HSE06 + Boltzmann transport with a constant mean free path run on LaPdTl [P-62m], r2SCAN structure (remark: the same calculation in r2SCAN missed its lab check; so anisotropic that a polycrystal's value can lie far from the mean) finished: ordinary weak-field Hall coefficient at 295 K (negative if electron-like) (field along a) = 2.05 ×10⁻¹⁰ m³/C, ordinary weak-field Hall coefficient at 295 K (negative if electron-like) (field along c) = 10.0 ×10⁻¹⁰ m³/C, ordinary weak-field Hall coefficient at 295 K (negative if electron-like) (averaged over directions) = 4.71 ×10⁻¹⁰ m³/C